DFT results

HSE06 gives Fe on Si's site in 3C-SiC in F-43m (3C polytype, charge +2, spin 1, about Td symmetry, nucleus: C with 4 Si at 1.87 to 1.90 Å, 3.62 Å from the atom with the most spin, mean of 12 alike) (remark: may be spin-contaminated) a smallest-magnitude principal value of the ¹³C hyperfine tensor of 0.00 MHz, a ¹³C hyperfine principal value A$_{2}$ (intermediate in magnitude) of -0.25 MHz, a ¹³C hyperfine tensor eigenvalue with the largest absolute value of 1.72 MHz and a core-polarization correction to the ¹³C Fermi-contact hyperfine coupling of 0.12 MHz.
HSE06 gives the point defect Fe$_\text{C}$ in diamond (carbon) (charge -1, spin 1/2, about C3v symmetry, nucleus: C with 4 C at 1.49 to 1.55 Å, 2.51 Å from the atom with the most spin, mean of 3 alike) a smallest-magnitude principal value of the ¹³C hyperfine tensor of -11.8 MHz, a ¹³C hyperfine principal value A$_{2}$ (intermediate in magnitude) of -13.2 MHz, a ¹³C hyperfine tensor eigenvalue with the largest absolute value of -13.6 MHz and a core-polarization correction to the ¹³C Fermi-contact hyperfine coupling of 1.65 MHz.